Computed values

Task: estimate the r²SCAN+rVV10 result for Y5C2As4 (space group C2/m).
Answer: formation enthalpy -1.4 eV/atom

Q: What does r²SCAN+rVV10 give for Zr2AlSb2 (space group P-4c2)?
A: The maximum local moment m_max is 0.55 μB, the volume magnetization μ_0M is 0.00 T, the magnitude of the spin polarization at the Fermi level is 0.00 % and the energy of the lowest non-ferromagnetic order relative to the ferromagnetic state is -15 meV per magnetic atom.